Computed values

[ωB97M-V/SMD//B3LYP-D4 with no outer waters] the aqueous equilibrium [NbO(OH)4(H2O)]⁻ + C4H6O6 ⇌ [NbO(C4H4O6)(OH)2]⁻ + 3 H2O, ligand, in any protonation state: L-tartrate (remark: not checked against measurements, and ωB97M-V/SMD's mean absolute error on binding constants is 8.1 log units): decadic logarithm of Keq at 25 °C = 13.7, standard Gibbs free energy of reaction at 25 °C = -78.3 kJ mol⁻¹
[r2SCAN-D4/SMD//B3LYP-D4 with 12 explicit outer waters] solution-phase exchange [SiO(OH)3]⁻ + C6H8O7 ⇄ [Si(C6H6O7)(OH)3]⁻ + H2O (solvent: water), ligand, in any protonation state: citrate (remark: not checked against measurements, and ωB97M-V/SMD's mean absolute error on binding constants is 1.8 log units): decadic logarithm of Keq at 25 °C = 1.5
[LC-ωPBE-D3(BJ)/SMD//B3LYP-D4 with no outer waters] the aqueous equilibrium [GeF3(OH)(H2O)2] + HF ⇌ [GeF4(H2O)2] + H2O (remark: not checked against measurements, and ωB97M-V/SMD's mean absolute error on binding constants is 8.1 log units): decadic logarithm of Keq at 25 °C = 6.5
[PBE0-D3(BJ)/SMD//B3LYP-D4 with no outer waters] [TiO(OH)4]²⁻ + HF ⇌ [TiOF(OH)3]²⁻ + H2O in water (remark: not checked against measurements, and ωB97M-V/SMD's mean absolute error on binding constants is 8.1 log units): decadic logarithm of Keq at 25 °C = 13.1
[r2SCAN-D4/SMD//B3LYP-D4 with 12 explicit outer waters] aqueous reaction of [VO2(H2O)4]⁺ with C2H2O4 to form [VO(C2HO4)(OH)(H2O)2]⁺ and 2 H2O, ligand, in any protonation state: oxalate (remark: not checked against measurements, and ωB97M-V/SMD's mean absolute error on binding constants is 1.8 log units; a species often fell apart among outer waters): decadic logarithm of Keq at 25 °C = 0.1
[PBE0-D3(BJ)/SMD//B3LYP-D4 with 12 explicit outer waters] ligand-exchange equilibrium [TaO(OH)3(H2O)2] + C4H6O4 ⇌ [TaO(C4H5O4)(OH)2(H2O)2] + H2O in water, ligand, in any protonation state: succinate (remark: not checked against measurements, and ωB97M-V/SMD's mean absolute error on binding constants is 1.8 log units): decadic logarithm of Keq at 25 °C = 2.6
[ωB97M-V/SMD//B3LYP-D4 with no outer waters] the aqueous equilibrium [Si(OH)4] + C2H4O2 ⇌ [Si(C2H3O2)(OH)3] + H2O, ligand, in any protonation state: acetate (remark: not checked against measurements, and ωB97M-V/SMD's mean absolute error on binding constants is 8.1 log units): decadic logarithm of Keq at 25 °C = -3.3, standard Gibbs free energy of reaction at 25 °C = 19.1 kJ mol⁻¹
[PBE0-D3(BJ)/SMD//B3LYP-D4 with no outer waters] ligand-exchange equilibrium [HfF2(OH)2(H2O)2] + HF ⇌ [HfF3(OH)(H2O)2] + H2O in water (remark: not checked against measurements, and ωB97M-V/SMD's mean absolute error on binding constants is 8.1 log units): decadic logarithm of Keq at 25 °C = 9.9
[r2SCAN-D4/SMD//B3LYP-D4 with 12 explicit outer waters] reaction [TiO(H2O)5]²⁺ + C2H4O2 ⇌ [TiO(C2H4O2)(H2O)4]²⁺ + H2O in aqueous solution, ligand, in any protonation state: acetate (remark: not checked against measurements, and ωB97M-V/SMD's mean absolute error on binding constants is 1.8 log units): decadic logarithm of Keq at 25 °C = 0.1
[PBE0-D3(BJ)/SMD//B3LYP-D4 with 12 explicit outer waters] ligand substitution in aqueous medium ([TaO(OH)3(H2O)2] + C2H5NO2 ⇄ [Ta(C2H4NO2)(OH)4] + 2 H2O), ligand, in any protonation state: acetohydroxamate (remark: not checked against measurements, and ωB97M-V/SMD's mean absolute error on binding constants is 1.8 log units): decadic logarithm of Keq at 25 °C = 7.3
[r2SCAN-D4/SMD//B3LYP-D4 with no outer waters and a literature proton hydration energy] aqueous equilibrium [VOCl(OH)(H2O)3]⁺ + Cl⁻ + H⁺ ⇌ [VOCl2(H2O)3]⁺ + H2O (remark: not checked against measurements, and ωB97M-V/SMD's mean absolute error on binding constants is 8.1 log units): decadic logarithm of Keq at 25 °C = -1.2
[r2SCAN-D4/SMD//B3LYP-D4 with 12 explicit outer waters] ligand exchange [TiO(SO4)(H2O)4] + HSO4⁻ + H⁺ → [Ti(SO4)2(H2O)4] + H2O in water, ligand, in any protonation state: sulfate (remark: not checked against measurements, and ωB97M-V/SMD's mean absolute error on binding constants is 1.8 log units): decadic logarithm of Keq at 25 °C = -3.1
[ωB97M-V/C-PCM//B3LYP-D4 with no outer waters] ligand substitution in aqueous medium ([Zr(C2H3O2)(OH)3(H2O)2] + C2H4O2 ⇄ [Zr(C2H3O2)2(OH)2(H2O)] + 2 H2O), ligand, in any protonation state: acetate (remark: not checked against measurements, and ωB97M-V/SMD's mean absolute error on binding constants is 8.1 log units): decadic logarithm of Keq at 25 °C = 4.6
[r2SCAN-D4/SMD//B3LYP-D4 with 12 explicit outer waters] the aqueous equilibrium [Ge(OH)4] + C2H2O4 ⇌ [Ge(C2O4)(OH)2(H2O)2], ligand, in any protonation state: oxalate (remark: not checked against measurements, and ωB97M-V/SMD's mean absolute error on binding constants is 1.8 log units): decadic logarithm of Keq at 25 °C = 4.1
[ωB97M-V/C-PCM//B3LYP-D4 with no outer waters] the aqueous equilibrium [WO3F(OH)]²⁻ + HF ⇌ [WO2F2(OH)2]²⁻ (remark: not checked against measurements, and ωB97M-V/SMD's mean absolute error on binding constants is 8.1 log units): decadic logarithm of Keq at 25 °C = 11.0
[ωB97M-V/SMD//B3LYP-D4 with no outer waters and a literature proton hydration energy] aqueous equilibrium [VO2(H2O)4]⁺ + Cl⁻ + H⁺ ⇌ [VOCl(OH)(H2O)3]⁺ + H2O (remark: not checked against measurements, and ωB97M-V/SMD's mean absolute error on binding constants is 8.1 log units): decadic logarithm of Keq at 25 °C = 0.7, standard Gibbs free energy of reaction at 25 °C = -4.0 kJ mol⁻¹
[r2SCAN-D4/SMD//B3LYP-D4 with 12 explicit outer waters] [SiO2(OH)2]²⁻ + C4H6O6 ⇌ [Si(C4H3O6)(OH)3]²⁻ + H2O in water, ligand, in any protonation state: L-tartrate (remark: not checked against measurements, and ωB97M-V/SMD's mean absolute error on binding constants is 1.8 log units): decadic logarithm of Keq at 25 °C = 14.3
[PBE0-D3(BJ)/SMD//B3LYP-D4 with 12 explicit outer waters] ligand-exchange equilibrium [Ti(OH)4(H2O)2] + CH2O2 ⇌ [TiO(CHO2)(OH)(H2O)3] + H2O in water, ligand, in any protonation state: formate (remark: not checked against measurements, and ωB97M-V/SMD's mean absolute error on binding constants is 1.8 log units): decadic logarithm of Keq at 25 °C = 7.4
[ωB97M-V/C-PCM//B3LYP-D4 with no outer waters] ligand substitution in aqueous medium ([MoO2(OH)2(H2O)] + C6H8O7 ⇄ [MoO2(C6H7O7)(OH)] + 2 H2O), ligand, in any protonation state: citrate (remark: not checked against measurements, and ωB97M-V/SMD's mean absolute error on binding constants is 8.1 log units): decadic logarithm of Keq at 25 °C = 5.3
[PBE0-D3(BJ)/SMD//B3LYP-D4 with no outer waters] solution-phase exchange [MoOF(OH)3]⁻ + HF ⇄ [MoOF2(OH)2]⁻ + H2O (solvent: water) (remark: not checked against measurements, and ωB97M-V/SMD's mean absolute error on binding constants is 8.1 log units): decadic logarithm of Keq at 25 °C = 6.7
[ωB97M-V/SMD//B3LYP-D4 with 12 explicit outer waters] solution-phase exchange [CrO3(OH)]⁻ + H2O2 ⇄ [CrO2(O2)(OH)]⁻ + H2O (solvent: water), ligand, in any protonation state: peroxide (remark: not checked against measurements, and ωB97M-V/SMD's mean absolute error on binding constants is 1.8 log units): decadic logarithm of Keq at 25 °C = 2.3, standard Gibbs free energy of reaction at 25 °C = -12.8 kJ mol⁻¹
[ωB97M-V/C-PCM//B3LYP-D4 with no outer waters] ligand-exchange equilibrium [WOF(OH)2(H2O)2] + HF ⇌ [WOF2(OH)(H2O)2] + H2O in water (remark: not checked against measurements, and ωB97M-V/SMD's mean absolute error on binding constants is 8.1 log units): decadic logarithm of Keq at 25 °C = 5.3
[r2SCAN-D4/SMD//B3LYP-D4 with 12 explicit outer waters] reaction [TiO(H2O)5]²⁺ + HF ⇌ [TiF(OH)(H2O)4]²⁺ + H2O in aqueous solution (remark: not checked against measurements, and ωB97M-V/SMD's mean absolute error on binding constants is 1.8 log units; a structure keeps a stray imaginary mode): decadic logarithm of Keq at 25 °C = 6.7
[DLPNO-CCSD(T)/CBS//B3LYP-D4 plus ωB97M-V/SMD solvation with no outer waters and a literature proton hydration energy] aqueous equilibrium [TaO(OH)3(H2O)2] + HSO3⁻ + H⁺ ⇌ [Ta(SO3)(OH)3(H2O)] + 2 H2O, ligand, in any protonation state: sulfite (remark: not checked against measurements, and ωB97M-V/SMD's mean absolute error on binding constants is 8.1 log units): decadic logarithm of Keq at 25 °C = 7.8